Calculated properties

formula  symmetry  theory  calculated direct band gap [eV]  directionally averaged hole effective mass (harmonic mean) [m0]
C4H8N2O2Se  P-1  HSE06+D3  3.519  3.959